DFT results

* reaction SiH₂I₂* → SiH₂I* + I* on Si-terminated CoSi₂(111) precovered with 1.8 PF₃ per nm², surface cell area 1.12 nm²: harmonic transition-state theory on RPBE//rev-vdW-DF2 (remark: any barrier to entering the layer is left out) log10 of the reactive sticking coefficient at 300 °C, neglecting site blocking by the layer -12.6
* reaction SiCl₄* → SiCl₃* + Cl* on Si-terminated NbSi₂(101̄2) precovered with 3.3 N(CH₃)₂ per nm², surface cell area 1.53 nm²: harmonic transition-state theory on RPBE//rev-vdW-DF2 (remark: the search may have missed a lower arrangement of the layer; may be too fast, as any rise to the separated fragments isn't counted) log10 of the reactive sticking coefficient at 300 °C, neglecting site blocking by the layer -22.3
* the reaction Ru(CH2CHCH2)2(cod)* → Ru(CH2CHCH2)(cod)* + CH2CHCH2* on Ru(0001) precovered with 10.1 H per nm², 1.59 nm² cell, cod: 1,5-cyclooctadiene: harmonic transition-state theory on RPBE//rev-vdW-DF2 (remark: the search may have missed a lower arrangement of the layer; any barrier to entering the layer is left out; may be too fast, as any rise to the separated fragments isn't counted) log10 of the reactive sticking coefficient at 300 °C, neglecting site blocking by the layer -13.9
* reaction Rh(MeCp)(chd)* → Rh(MeCp)* + chd* on Rh(211) precovered with 1.7 (MeCp) per nm², 1.78 nm² cell, chd: 1,3-cyclohexadiene: harmonic transition-state theory on optB88-vdW//rev-vdW-DF2 (remark: the same calculation in rev-vdW-DF2 missed its lab check on clean surfaces' barriers; the layer has a lower arrangement that the search missed; DFT didn't follow the whole path; may be too fast, as any rise to the separated fragments isn't counted) log10 of the reactive sticking coefficient at 300 °C, neglecting site blocking by the layer 0.0
* splitting of (CH₃)₂NNH₂* into N(CH₃)₂* and NH₂* on the (110) face of molybdenum with preadsorbed fluorine at 10.7 × 10¹⁴ cm⁻², surface cell area 1.12 nm²: harmonic transition-state theory on rev-vdW-DF2 (remark: this method missed its lab check on clean surfaces' barriers; the layer has a lower arrangement that the search missed; the layer rearranges into a higher form than its reference, and a lower one may exist; any barrier to entering the layer is left out; may be too fast, as any rise to the separated fragments isn't counted) log10 of the reactive sticking coefficient at 300 °C, neglecting site blocking by the layer 0.0
* reaction Ir(EtCp)(chd)* → Ir(cyclo[CH2CHCHCHCHCH])(EtCp)* + H* on Ir(211) precovered with 7.7 NH per nm², 1.82 nm² cell, chd: 1,3-cyclohexadiene: harmonic transition-state theory on rev-vdW-DF2 (remark: this method missed its lab check on clean surfaces' barriers; may be too fast, as any rise to the separated fragments isn't counted) log10 of the reactive sticking coefficient at 300 °C, neglecting site blocking by the layer 0.0
* TiBr₄* dissociation to TiBr₃* and Br* on N(CH₃)₂-precovered (3.7 nm⁻²), Si-terminated C54-TiSi₂(111), surface cell area 1.36 nm²: harmonic transition-state theory on rev-vdW-DF2 (remark: this method missed its lab check on clean surfaces' barriers; the surface itself rearranges; the layer rearranges into a higher form than its reference, and a lower one may exist; the barrier may be far too high, as the top wasn't joined to the reactant; no saddle, as the path falls straight to the products; may be too fast, as any rise to the separated fragments isn't counted) log10 of the reactive sticking coefficient at 300 °C, neglecting site blocking by the layer -9.9